| formula | space group | case | functional | net spin on the atom (in its Voronoi cell) [electrons] |
|---|---|---|---|---|
| silicon (Si) | - | nearest-neighbor Ga_Si–Ni_i pair, charge 0, spin 1/2, about Cs symmetry, nucleus: Si with 4 Si at 2.34 to 2.36 Å, 4.51 Å from the atom with the most spin, mean of 2 alike | PBEsol on HSE06 geometries | 0.019 |
| 4H-silicon carbide | No. 186 | pair made of a vanadium substitutional on Si and H at an interstitial site, 4H polytype, charge 0, spin 1, on the quasi-cubic site of Si, about Cs symmetry, nucleus: V with 1 H at 1.74 Å and 5 C at 1.97 to 2.54 Å, part of the defect and with the most spin | PBEsol on HSE06 geometries | 1.575 |